Crystal & Space group & System & Functional & Result & observed \\
\hline
SnLiRbF$_{6}$ & P312 & - & BLYP & calculated direct band gap 4.769 eV & - \\
I$_6$NaTa & C2/m, no. 12 & biaxially strained by +2% in the (010) plane & HSE06+D3 & calculated direct band gap 1.821 eV; strain energy 1.970 meV atom⁻¹; avg. in-plane stress (+ = tension) 0.380 GPa & - \\
C$_{8}$H$_{14}$O$_{4}$ & P1 & +0.5% (010) biaxial strain & r2SCAN+D3(BJ) & calculated direct band gap 5.727 eV & - \\
ordered PbSe$_{0.8}$Te$_{0.2}$ & Immm & - & DFT (PBEsol) & calculated direct band gap 0.154 eV & - \\
TiLa$_{2}$MgO$_{6}$ & R$\bar{3}$ & - & evGW0@PBEsol & calculated direct band gap 6.098 eV & - \\
ordered PbAgBiSe$_{1.5}$S$_{1.5}$ & Pm & - & hybrid DFT (HSE06) & calculated direct band gap 1.617 eV & - \\
CaC$_{2}$ & I4/mmm & - & GW (G₀W₀@PBE) & calculated direct band gap 4.162 eV & - \\
Bi$_{2}$Ca$_{2}$SrBaO & I4mm & constrained to the BaSrCa$_{2}$Sb$_{2}$O lattice & hybrid DFT (HSE06) & calculated direct band gap 1.126 eV; harmonic mean of the directional hole effective masses 0.220 m0 & - \\
ordered Hg$_{0.5}$Mg$_{0.5}$Se$_{0.5}$Te$_{0.5}$ & Pmn2$_{1}$ & - & hybrid DFT (HSE06) & calculated direct band gap 1.109 eV & - \\
C28H24N2O4Se4 & P-1 & - & HSE06+D3 & calculated direct band gap 1.853 eV & - \\
Bi6O8Se & R-3 & - & evGW0@r2SCAN & calculated direct band gap 3.097 eV; optical transition energy (median) 5.932 eV & - \\
CH$_{3}$N$_{3}$O$_{2}$Se & P$\bar{1}$ & pressure: 8 GPa & HSE06+D3(BJ) & calculated direct band gap 4.973 eV & - \\
C$_{8}$H$_{8}$Br$_{4}$ & P2$_{1}$/c & +1.5% (001) biaxial strain & TPSSh & calculated direct band gap 4.363 eV & - \\
PdS2Br6 & P-1 & on the lattice of PdS2Cl6 & hybrid DFT (HSE06) & calculated direct band gap 2.053 eV & - \\
rock-salt SrO & Fm-3m & +3% biaxial strain in the (110) plane & optB86b-vdW & calculated direct band gap 3.352 eV & unstrained SrO (NaCl type, Fm-3m): smallest direct gap = 5.79 eV (single crystal, 2 K, direct gap at X point) \\
InHgBr$_{4}$ & P$\bar{1}$ & - & HSE06+D3(BJ) & calculated direct band gap 3.405 eV; harmonic mean of the directional hole effective masses 1.161 m0 & - \\
Cd4Hg2SeSTe4 & C222 & +1% biaxial strain in the (001) plane & CAM-B3LYP & calculated direct band gap 3.089 eV & - \\
GaSc$_{5}$N$_{6}$ & P4/mmm & constrained to the Sc$_{5}$InN$_{6}$ lattice & DFT (r2SCAN) & calculated direct band gap 0.569 eV & - \\
SnCa$_{2}$O$_{4}$ & Pnma & - & hybrid DFT (HSE06) & calculated direct band gap 4.090 eV & SnCa2O4 (Pbam): band gap = 5.05 eV \\
ordered Ga$_{0.75}$Al$_{0.25}$P$_{0.25}$As$_{0.75}$ & Pmm2 & uniaxial [100] strain of -3% & DFT (r2SCAN) & calculated direct band gap 1.320 eV & - \\
As2Se3 & C2/m & +2% uniaxial strain along [010] & PBEsol+D3(BJ) & calculated direct band gap 0.507 eV & unstrained As2Se3 (phase not stated): smallest direct gap = 2.0 eV (single crystal, 300 K, optical absorption) \\
ordered Ca$_{0.5}$Ba$_{0.5}$TiO$_{3}$ & P4mm & constrained to the CaPbTi$_{2}$O$_{6}$ lattice & DFT (r2SCAN) & calculated direct band gap 2.875 eV & - \\
trirutile-type TiLi$_{2}$F$_{6}$ & - & pressure: 3 GPa & evGW@r2SCAN & calculated direct band gap 11.27 eV & - \\
Cu$_{2}$MgSiSe$_{4}$ & Pmn2$_{1}$ & +4.5% (010) biaxial strain & DD-r2SCANH & calculated direct band gap 1.820 eV & - \\